Computed values

LiGe2N3 (Cmc21) by derived from r²SCAN and from AFQMC on cohesion (with the RPA's size correction) => cohesive energy by AFQMC per volume 0.4081 eV/Å³
Zr-Fe-Al compound Zr<sub>2</sub>Fe<sub>3</sub>Al (P6<sub>3</sub>/mmc), double counting: fixed, kelvin: 600 by r²SCAN+DMFT at 600 K with a fixed double counting => magnetic ions' share of the states at the poorer edge of the gap by DMFT, taken as 0 if there is no gap or a wide band sets it 0.00 %